1. amorphous InGaZnO4 of low density (5.53 g/cm³), O atom (bonded to 1 In, 1 Ga and 1 Zn; 3.43 Å from the defect) at interstitial H (charge -1; as H on metal; nearest metals Zn at 1.7 Å, Zn at 1.7 Å, Ga at 3.3 Å, Zn at 3.5 Å and In at 3.7 Å): r²SCAN (remark: such values missed their lab check; a learned potential made the glass; usually not the lowest form at this charge) ¹⁷O quadrupole coupling constant (C_Q) 4.79 MHz, electric field gradient asymmetry parameter 0.57
2. In-Ga-O in the amorphous phase (In:Ga at. ratio 1:1), O atom (neighbours Ga at 1.81 Å (which has 4 O), In at 2.08 Å (5 O), In at 2.20 Å (6 O); 2.58 Å from the defect) at interstitial H (charge -1; as H on metal; nearest metals In at 1.8 Å, Ga at 2.7 Å, In at 2.8 Å, Ga at 2.9 Å and Ga at 3.1 Å): LAK on r2SCAN geometries (remark: such values missed their lab check; a learned potential made the glass; usually not the lowest form at this charge) ¹⁷O quadrupole coupling constant (C_Q) 4.40 MHz, electric field gradient asymmetry parameter 0.13